Simulation summary

A neutral Ge atom on Ga's site in clean (111)B surface of GaAs with 2×2 reconstruction (surface supercell of 1.66 nm²) was studied in r²SCAN+rVV10, where its d<sub>mean</sub> of the Ge–host bonds, Ge in the 2nd atomic layer equals 2.43 angstrom.